DFT results

Ba2Ag4AuGa3 (P-4m2) / DFT-r2SCAN / DOS(E_F): 0.56 per eV per atom
rhombohedral Ge2Te3 (R-3m) / r²SCAN+rVV10 / C11: 72.9 GPa / C12: 40.6 GPa / C13: 21.0 GPa / C33: 33.2 GPa / C44: 3.7 GPa / C14: -5.1 GPa